{"compound": "ZnMnSe2", "space_group": "I-42d", "system": "temperature: 300", "method": "Boltzmann equation in the hybrid HSE06", "remark": "without scattering by spins", "Tr(κ_ph)/3 at 300 K at the HSE06 level [W/(m·K)]": 11.6, "HSE06-BTE phonon thermal conductivity at 300 K, minimised over all directions [W/(m·K)]": 11.57, "ratio of maximum to minimum directional lattice thermal conductivity at 300 K from the Boltzmann transport equation with HSE06": 1.01}
{"compound": "(010)-oriented GaInS2 surface", "space_group": "Pmn2_1", "method": "r2SCAN+rVV10", "E_surf [J m⁻²]": 0.55}
{"compound": "(110)-oriented Tl3AuZrHfLu2 surface", "space_group": "P4mm", "method": "r2SCAN", "E_surf [J m⁻²]": 0.95}
{"compound": "wurtzite GeSi", "system": "carriers: holes, level: full, length: 16, thickness: 5, oxide: 1, gates: 2, supply: 0.7, off: -8", "method": "PBEsol, with HSE06's band energies", "channel hole mobility in the transport direction [cm2/V·s]": 5650}